crystal, case, method, remark, molecular adsorption energy (negative if bound) [eV]
bare W(110), "HfCl4 adsorbed on a full inhibitor layer of trimethoxy(propyl)silane (bound by Si(nPr)(OMe)3 → SiC5H13O2* + CH2O* + ½ H2; 2.0 per nm²), less one molecule per cell,, 1.48 nm² cell", rev-vdW-DF2//r2SCAN+rVV10, not checked against measurements; the reference layer relaxed to a lower form, -2.34